Simulation summary

wurtzite GaN [P63mc], Be on Ga's site next to Fe on Ga's site, charge -1, spin 5/2, about C1 symmetry, nucleus: Ga with 4 N at 1.93 to 1.97 Å, 3.12 Å from the atom with the most spin, mean of 2 alike by DD-PBE0 on HSE06 geometries => nuclear quadrupole coupling constant (NQCC) of gallium-69 -8.29 MHz, net spin within the atom's Voronoi cell 0.012 electrons